compound, system, theory, remark, result
*CH2NH → *CH2N + *H on Mo5Si3(110) (Si-terminated), -, r²SCAN+rVV10//rev-vdW-DF2, the same calculation in rev-vdW-DF2 missed its lab check, "E_TS − E_IS, with the adsorbed reactant as initial state 1.58 eV; TS energy vs. gas-phase reactant -0.85 eV"
Heusler Cu2TiAl, crystal structure from r2SCAN, LAK, -, areal ballistic conductance for transport normal to the (001) plane 0.599 ×10¹⁵ S/m²; areal ballistic conductance for transport normal to the (110) plane 0.643 ×10¹⁵ S/m²; areal ballistic conductance for transport normal to the (111) plane 0.688 ×10¹⁵ S/m²
"fluorinated alpha-Al2O3(0001), 15.3 F/nm²", "reaction Al* + 3 F* + 3 HNMe2(g) → Al vacancy + Al(NMe2)3(g) + 3 HF(g) at a top Al atom (originally bonded to 3 O and 3 F), 1.37 nm² surface cell", rev-vdW-DF2//r²SCAN+rVV10, r2SCAN+rVV10 missed its lab check on which materials etch; the last uptake includes an O atom's return to its site, overall reaction energy per atom removed 7.03 eV
"Ni–Nb pair (neutral atoms, isolated)", lowest unrestricted SCF solution located, scalar-relativistic Hartree-Fock, unlike r2SCAN's, net number of unpaired spins at a separation of 1.1 Å 5
amorphous SiO2 with 4.1 OH per nm², "reaction O-H* + MoCl5 → O-MoCl4* + HCl at a full inhibitor layer of pinacolborane (bound by HBpin + H* → BC6H12O2* + H2; 2.8 per nm²), less one molecule per cell,, 1.45 nm² cell, gas at 10 Pa", transition-state theory on HSE06-D3(BJ)//r²SCAN+rVV10, not checked against measurements; one patch of a glass that a learned potential made; the slab has a lower form; with estimated vibrations, "activation energy for reaction out of the adsorbed state from the Arrhenius equation at 400 °C 1.05 eV; log10 of the surface reaction rate constant relative to the adsorbed state, k in s⁻¹, T = 400 °C 4.2; log10 of the rate constant of the reverse reaction in s⁻¹ at 400 °C 7.9; k_B T² d ln k_des/dT for the gaseous product at 400 °C 0.25 eV; log10 k in s⁻¹ for the product desorption step at 400 °C 12.5; log10 of the reactive sticking coefficient at 400 °C -6.7"
H-covered Ge(110), "reaction SiH4(g) + H* → SiH3* + H2(g) (exchange with a surface group; the molecule's Si atom gives one of its own H atoms to the leaving group, and takes the surface's) at a surface Ge atom, 1.36 nm² cell", rev-vdW-DF2//r²SCAN+rVV10, not checked against measurements, "adsorption energy prior to reaction, negative for binding -0.13 eV; energy change on going from the separated reactants to the separated products -0.25 eV; energy of reaction from isolated reactants to adsorbed products, before any product desorbs -0.29 eV; desorption energy of the gaseous product 0.04 eV"
amorphous In-Ga-Zn oxide (In:Ga:Zn = 1:1:2), "O atom (bonded to 1 In and 3 Zn; 2.66 Å from the defect) at an O vacancy holding two H (charge 0; as two H on metals; the missing O was bonded to 2 In and 2 Zn; nearest metals Zn at 1.8 Å, In at 2.2 Å, In at 2.4 Å, Zn at 3.0 Å and Ga at 3.4 Å)", HSE06 on r²SCAN geometries, such values missed their lab check; a learned potential made the glass, C_Q (e²qQ/h) of ¹⁷O 1.16 MHz
a-InGaZnO (In:Ga:Zn = 2:3:1), "In atom (neighbours O at 2.07, 2.09, 2.14, 2.15 and 2.46 Å; nearest metal In at 3.27 Å; 4.1 Å from the defect) at an O vacancy holding one H (charge 0; as H on metal; the missing O was bonded to 2 Ga and 1 Zn; nearest metals Zn at 2.1 Å, In at 2.1 Å, In at 2.5 Å, Ga at 3.2 Å and Ga at 3.6 Å)", r2SCAN meta-GGA, not checked against measurements; a learned potential made the glass; this method's Ga and In couplings were 30 to 70% too small in two measured radicals; the isotropic part lacks core polarization; this form is never the stable one in HSE06, isotropic ¹¹⁵In HFCC 98.3 MHz; principal ¹¹⁵In hyperfine coupling constant of least magnitude 97.8 MHz; middle eigenvalue of the In-115 hyperfine matrix (ordered by magnitude) 97.9 MHz; ¹¹⁵In hyperfine coupling tensor principal component (largest in magnitude) 99.3 MHz